{"compound": "rhombohedral Cd2Mg2Se5Zn", "space_group": "R3m, no. 160", "method": "DFT (PBEsol)", "remark": "doubtful: the gap is so narrow that the bands may be inverted", "me* [m0]": 0.20}